DFT results

At the r2SCAN meta-GGA level, C54-titanium disilicide (biaxial ε∥ = +2.4%, (001) plane) shows a density of states within about 0.2 eV of the Fermi energy of 0.342 states/eV per atom.

According to DFT-LDA, hexagonal strontium digallide (SrGa2) [P6/mmm] (remark: without LO-TO splitting) has a top zone-centre optical mode of 233 1/cm.

According to DFT-LDA, tetragonal ZrTaC2 (zirconium tantalum carbide) [P4/mmm] has a C13 of 119.2 GPa, a C33 of 679.8 GPa, a C44 of 188.6 GPa, a Hill-averaged Poisson ratio of 0.211, a longitudinal acoustic velocity (polycrystalline average) of 7.461 km/s and a polycrystalline shear wave velocity of 4.517 km/s.

At the r2SCAN+rVV10 level, trigonal titanium disulphide (TiS2) [P-3m1] (biaxial ε∥ = -1.5%, (0001) plane) shows a density of states within about 0.2 eV of the Fermi energy of 0.076 states/eV per atom, an E_strain of 5.534 meV/atom and an average in-plane stress (tensile positive) of -2.825 GPa.

At the PET-OMat-S (machine-learned potential) level, tetragonal intermetallic CuInSn [I4mm] shows a C11 of 83.53 GPa, a C12 of 39.23 GPa, a C13 of 33.03 GPa, a C33 of 74.51 GPa and a C44 of -4.80 GPa.

According to r2SCAN meta-GGA, PbYGaO4 [I4mm] (remark: doubtful: it includes the strain energy of another functional's geometry) has an enthalpy of formation of -2.33 eV atom⁻¹.

According to PBEsol0, trigonal Hf1 S1 Se1 [P-3m1] (biaxial ε∥ = +3%, (0001) plane) has a calculated energy band gap of 1.92 eV.

At the DFT (PBE) level, orthorhombic RuNbO4 (ruthenium niobium oxide) [Cmmm] (remark: without LO-TO splitting) shows a top zone-centre optical mode of 662 1/cm.

According to PET-MAD-S 1.6 (machine-learned potential), Mg3Al2N4 [C2/c] (-0.75% biaxial strain in the (010) plane) has an E_strain of 0.641 meV/atom and an average in-plane stress (tensile positive) of -1.219 GPa.

At the TPSS level, Sr2ZrTiO6 [P4/mmm] shows an enthalpy of formation of -3.25 eV atom⁻¹.

At the r2SCAN meta-GGA level, hexagonal Mo1 N6 Nb2 Ta2 V1 [P-6] shows an a of 5.156 Å, a unit cell dimension c of 5.729 Å, a ρ of 9.803 g cm⁻³ and an average nearest-neighbor distance of 2.058 Å.

At the DFT (PBE) level, Hf2ZrSiO8 [Cm] shows a ⟨d⟩ from the Si site to its 8 NNs of 2.329 Å.